{"formula": "monoclinic Al1 Br1 Cu1 Ga1 S3", "sg": "Cm", "case": "applied [001]–[010] shear of +3%", "xc": "GGA-PBEsol", "E(ε) − E(0) [meV per atom]": 1.605, "τ [GPa]": 0.814}
{"formula": "trigonal As1 Ba1 Mg2 Sb1", "sg": "P3m1", "xc": "r²SCAN", "enthalpy of formation [eV/atom]": -1.04}
{"formula": "Rb2Mg2H4ClF", "sg": "I4/mmm", "xc": "r²SCAN", "a-axis lattice constant [Å]": 5.974, "c-axis lattice parameter [Å]": 9.023, "density ρ [g/cm3]": 2.867, "average nearest-neighbour interatomic distance [Å]": 2.307}
{"formula": "tetragonal Al4 Cu3 Ru1", "sg": "P4/mmm", "xc": "GGA-PBEsol", "average volume per atom [Å3/atom]": 13.0}
{"formula": "TiHfNi", "sg": "Fmmm", "xc": "AM05", "DOS near E_F (about ±0.2 eV) [states/eV per atom]": 1.200}
{"formula": "tetragonal Fe1 Rh2 Ta1", "sg": "P4/mmm", "case": "in the TaRuRh2 lattice", "xc": "GGA-PBEsol", "net magnetic moment μ [Bohr magnetons per atom]": 0.45}
{"formula": "trigonal As2 Ba1 Sr2", "sg": "P-3m1", "xc": "r2SCAN0", "average volume per atom [Å3/atom]": 36.4}
{"formula": "monoclinic O7 Si2 Sr1 Zr1", "sg": "C2", "case": "in the SrZrGe2O7 lattice", "xc": "HSE06+BSE", "binding energy E_bind of the lowest momentum-direct exciton [eV]": 1.452, "E_X (lowest bright state) [eV]": 4.840, "589 nm refractive index with excitonic contributions included": 1.901}
{"formula": "orthorhombic B2 Fe1 Ni3", "sg": "Fmm2", "xc": "GGA-PBEsol", "remark": "not the ground state", "incompressibility [GPa]": 268}
{"formula": "triclinic As1 Au2 S4 Sb1", "sg": "P1", "case": "-3% isotropic strain within the (010) plane", "xc": "GGA-PBEsol", "remark": "doubtful", "one-third of the trace of the high-frequency dielectric tensor": 11.67, "polarization-averaged long-wavelength refractive index": 3.417}
{"formula": "monoclinic Br2 I4 Rb2 Th1", "sg": "C2/m", "case": "in the Cs2ThBr2I4 lattice", "xc": "r²SCAN", "one-third of the trace of the high-frequency dielectric tensor": 3.154, "polarization-averaged long-wavelength refractive index": 1.776}
{"formula": "tetragonal Co2 Ga3 Mn1", "sg": "P4/mmm", "case": "-1.2% isotropic strain within the (110) plane", "xc": "GGA-PBEsol", "calculated electronic band gap [eV]": 0.00}
{"formula": "tetragonal Cu1 Ge1 Zr2", "sg": "P4/mmm", "case": "in the Ti2CuGe lattice", "xc": "HSEsol", "remark": "doubtful", "average electron speed at the Fermi level [10⁵ m/s]": 4.719}
{"formula": "hexagonal Al3 Ir1 Pd2 Y3", "sg": "P-62m", "xc": "PET-OMat-S (machine-learned potential)", "c44 [GPa]": 41.84, "ν (Hill average)": 0.371, "longitudinal sound velocity v_l (polycrystalline) [km/s]": 4.371, "polycrystalline shear wave velocity [km/s]": 1.978, "Debye temperature from elastic wave velocities [K]": 245.0}
{"formula": "La2Co4SbAs3", "sg": "Amm2", "xc": "r²SCAN", "average volume per atom [Å3/atom]": 18.0}
{"formula": "trigonal Bi1 Cl6 Hg1 Rb1", "sg": "P312", "xc": "r²SCAN", "one-third of the trace of the high-frequency dielectric tensor": 3.044, "polarization-averaged long-wavelength refractive index": 1.745, "optical birefringence (extraordinary minus ordinary)": -0.184}
{"formula": "tetragonal Ir1 Rh1 Sn4", "sg": "P4/mmm", "xc": "GGA-PBEsol", "remark": "without LO-TO splitting", "highest Γ-point phonon frequency [1/cm]": 179}
{"formula": "Mg2CdHgSe4", "sg": "Pm", "case": "+1.5% biaxial strain in the (100) plane", "xc": "GGA-PBEsol", "calculated smallest direct gap [eV]": 0.842}
{"formula": "rhombohedral Au1 Ir3", "sg": "R-3m", "xc": "SevenNet-0 (machine-learned potential)", "lowest zone-center optical phonon frequency (negative if imaginary) [1/cm]": 36.04}
{"formula": "cubic Mg1 O4 Zn3", "sg": "P-43m", "xc": "LDA", "average volume per atom [Å3/atom]": 11.3}
{"formula": "trigonal Hf1 S1 Se3 Sn1", "sg": "P3m1", "xc": "rev-vdW-DF2", "average volume per atom [Å3/atom]": 24.9}
{"formula": "TaPdNi2Ge2", "sg": "P4mm", "xc": "LDA", "DOS near E_F (about ±0.2 eV) [states/eV per atom]": 0.819, "largest local magnetic moment (spin contribution) [Bohr magnetons]": 0.000}
{"formula": "trigonal Hf1 Pt1 S4", "sg": "P-3m1", "xc": "optB88-vdW", "lowest zone-center optical phonon frequency (negative if imaginary) [1/cm]": 28.35}
{"formula": "Nb2As", "sg": "I4/mmm", "xc": "PET-OMat-S (machine-learned potential)", "average volume per atom [Å3/atom]": 17.5}